{"compound": "CoPdSn4", "space_group": "P4/mmm", "method": "GGA-PBEsol", "lowest zone-center optical phonon frequency (negative if imaginary) [1/cm]": 75.59}
{"compound": "AlBNP", "space_group": "P3m1, No. 156", "system": "+2% biaxial strain in the (0001) plane", "method": "GGA-PBE", "lowest zone-center optical phonon frequency (negative if imaginary) [1/cm]": 181.0}
{"compound": "TiMoN2", "space_group": "P-6m2, No. 187", "system": "at 9 GPa", "method": "GGA-PBEsol", "lowest zone-center optical phonon frequency (negative if imaginary) [1/cm]": 257.8}
{"compound": "WMoO6", "space_group": "P4cc, No. 103", "system": "-2.4% biaxial strain in the (001) plane, other dimensions held", "method": "GGA-PBEsol", "lowest zone-center optical phonon frequency (negative if imaginary) [1/cm]": -95.96}
{"compound": "cooperite (platinum monosulfide)", "method": "rev-vdW-DF2", "lowest zone-center optical phonon frequency (negative if imaginary) [1/cm]": 104.1}
{"compound": "InAs (indium(III) arsenide)", "system": "-2.4% biaxial strain in the (001) plane, other dimensions held", "method": "r²SCAN+D3(BJ)", "lowest zone-center optical phonon frequency (negative if imaginary) [1/cm]": 227.2}
{"compound": "ZrCrN2", "space_group": "P-6m2, No. 187", "method": "GGA-PBE", "lowest zone-center optical phonon frequency (negative if imaginary) [1/cm]": -125.7}
{"compound": "Pt2Pd2GeNi", "space_group": "Pmmm", "method": "SevenNet-l3i5 (machine-learned potential)", "lowest zone-center optical phonon frequency (negative if imaginary) [1/cm]": 73.01}